HSE12s gives Mn<sub>3</sub>CoFe<sub>2</sub> (P2/m, monoclinic) (under an applied pressure of 12 GPa) an electronic DOS in a window of about ±0.4 eV centered on the Fermi energy of 0.333 states/eV per atom and a largest single-site spin moment (m<sub>max</sub>) of 3.781 μ_B. PET-OMAD-S (machine-learned potential) gives Al<sub>2</sub>ZrN (Cmmm, orthorhombic) a K<sub>0</sub> of 138 GPa. r2SCAN-L gives Hf3Pd2Al3 (P-62m) (-2% uniaxial strain along [1-100]) an electronic DOS in a window of about ±0.2 eV centered on the Fermi energy of 0.557 states/eV per atom, a ΔE vs. the undeformed cell of 1.780 meV per atom and a uniaxial stress (+ tensile, − compressive) of -1.768 GPa. r²SCAN gives InB<sub>3</sub>N<sub>4</sub> (Amm2, orthorhombic) a cell volume per atom of 9.8 Å^3/atom. MS-B86bl gives FePbIn<sub>2</sub>Cl<sub>6</sub> (R-3, rhombohedral) (-2.4% uniaxial strain parallel to [11-20]) a calculated band-gap energy of 0.00 eV. LAK predicts that Pb<sub>2</sub>CSn (Ama2, orthorhombic) has an electronic DOS in a window of about ±0.2 eV centered on the Fermi energy of 0.280 states/eV per atom. EAM (force field) predicts that Au<sub>4</sub>Pd<sub>2</sub>Ti (C2/m, monoclinic) (remark: without LO-TO splitting) has a highest-frequency Γ mode without LO–TO splitting of 209 cm^-1. HSE06+D3(BJ) gives InB<sub>7</sub>P<sub>6</sub>As<sub>2</sub> (P3m1, trigonal) (+1.6% isotropic strain within the (0001) plane) a calculated band-gap energy of 0.00 eV.